Computed values

| compound | symmetry | system | theory | remark | Q (V_Ru mechanism, equilibrium, Ru-rich, from the most stable site) [eV] | activation energy for Al-vacancy-mediated diffusion at equilibrium under Ru-rich conditions, referenced to the most stable site [eV] | activation energy for Ru-vacancy-mediated diffusion at equilibrium under Al-rich conditions, referenced to the most stable site [eV] | Q (V_Al mechanism, equilibrium, Al-rich, from the most stable site) [eV] |
|---|---|---|---|---|---|---|---|---|
| RuAl | Pm-3m | dissolved Mg, rich limits set by the pure elements or spontaneous vacancies, ignoring other compounds | RPBE on r2SCAN geometries | the same calculation in r2SCAN missed its lab check; this route is in doubt | 3.83 | 5.13 | 2.29 | 8.66 |